With r²SCAN+rVV10, we obtain for Si2TaTe2Zr (space group Imma) an E_f of -0.7 eV atom⁻¹. Calculations on P6SiSn5 (space group Cm) with r²SCAN (remark: doubtful: it includes the strain energy of another functional's geometry) yield an E_f of 0.0 eV atom⁻¹. With r²SCAN+SOC, we obtain for Cd2SSeTe2Zn2 (space group Pm) an E_f of -0.6 eV atom⁻¹. Calculations on Cu3Sn (space group I4/mmm) with GGA-PBEsol yield an E_f of 0.0 eV atom⁻¹. As measured, Cu3Sn (ε) has a formation enthalpy of -0.085 eV/atom (298 K). Calculations on Hf2MoPd (space group Fm-3m) with OFR2 yield an E_f of -0.4 eV atom⁻¹. Calculations on Cl2IK (space group P6_3/mmc) with r²SCAN+D3(BJ)-ATM yield an E_f of -1.4 eV atom⁻¹. With HSE, we obtain for Sr2LuBiO6 (space group Fm-3m) an E_f of -2.4 eV atom⁻¹. With MACE-MPA-0 (machine-learned potential), we obtain for Cd2GaNaO4 (space group I-42m) an E_f of -1.6 eV atom⁻¹. With DFT-LDA, we obtain for AsGaO4 (space group C222_1) (remark: doubtful: it includes the strain energy of another functional's geometry) an E_f of -1.8 eV atom⁻¹. Measurements on AsGaO4 (P3121) find a formation enthalpy of -240.6 kcal/mol (298 K). With GGA-PBEsol, we obtain for BN3Sr3 (space group P4/mmm) an E_f of -1.0 eV atom⁻¹. Calculations on Al2GaInP4 (space group Amm2) with optPBE-vdW yield an E_f of -0.5 eV atom⁻¹. With optB88-vdW, we obtain for AgKSSeZn (space group P-1) an E_f of -0.8 eV atom⁻¹. Calculations on Bi2La2PSbY2 (space group P2/m) with r²SCAN+SOC yield an E_f of -1.4 eV atom⁻¹. Calculations on Ti4WRu3 (space group I4/mmm) with GGA-PBEsol yield an E_f of -0.5 eV atom⁻¹. Calculations on CoGaGe (space group F-43m) with r²SCAN yield an E_f of -0.1 eV atom⁻¹. Calculations on TiNbAlN (space group P-6m2) with PET-MAD-S 1.6 (machine-learned potential) yield an E_f of -1.1 eV atom⁻¹. Calculations on AlHf2NaO6 (space group R3) with r²SCAN yield an E_f of -3.3 eV atom⁻¹. With r²SCAN+D3(BJ), we obtain for MoN2 (space group P6_422) an E_f of -0.1 eV atom⁻¹. Calculations on SSn3 (space group R-3c) with PET-OMat-S (machine-learned potential) yield an E_f of 0.0 eV atom⁻¹. Calculations on Ir2NbRh (space group P4/mmm) with SevenNet-l3i5 (machine-learned potential) yield an E_f of -0.6 eV atom⁻¹. Calculations on Bi2O8SSb4 (space group P-1) with HSE yield an E_f of -1.1 eV atom⁻¹. With WC, we obtain for Au4BaPd2 (space group I4/mmm) (remark: doubtful: it includes the strain energy of another functional's geometry) an E_f of -0.4 eV atom⁻¹. With GGA-PBEsol, we obtain for C6MgN6O6Sr2 (space group R-3) an E_f of -1.3 eV atom⁻¹. With r²SCAN, we obtain for BaCd2O4Tl2 (space group C2/m) an E_f of -1.3 eV atom⁻¹. Calculations on C2GaNiTi4 (space group P-6m2) with HSE yield an E_f of -0.7 eV atom⁻¹. With PET-OMat-S (machine-learned potential), we obtain for ordered Ta0.5Nb0.5S (space group P-31m) an E_f of -0.8 eV atom⁻¹. Calculations on Ba3N8O6P6 (space group P-3) with SCAN (remark: doubtful: it includes the strain energy of another functional's geometry) yield an E_f of -1.9 eV atom⁻¹. With MACE-MPA-0 (machine-learned potential), we obtain for C4Si2VW (space group P3m1) an E_f of 0.0 eV atom⁻¹. With r²SCAN+D3(BJ)-ATM, we obtain for SnTiZr2 (space group P4/mmm) an E_f of -0.4 eV atom⁻¹. Calculations on CaF6Ge (space group R-3) with RPA@r²SCAN yield an E_f of -3.2 eV atom⁻¹. With GGA-PBEsol, we obtain for Ba2O6SnZr (space group Fm-3m) an E_f of -2.9 eV atom⁻¹. With AM05, we obtain for NiRuSc2 (space group P4/mmm) an E_f of -0.5 eV atom⁻¹.